Simulation summary

Compound & Symmetry & Functional & Largest electro-optic tensor element rij [pm/V] & (n³r)_max [pm/V] & Largest electro-optic n³r normalised to the permittivity along the field [pm/V] \\
\hline
SrYAl3O7 & Cmm2 & DFT-r2SCAN & 0.69 & 3.64 & 0.46 \\
Nb2MoO8 & P1 & DFT-r2SCAN & 7.78 & 83.2 & 3.54 \\
BiMg2InO6 & R3 & DFT-r2SCAN & 3.49 & 34.0 & 2.74 \\
Ba5In4Te4S7 & Imm2 & r2SCAN and r2SCAN+rVV10 & 2.03 & 27.5 & 2.37 \\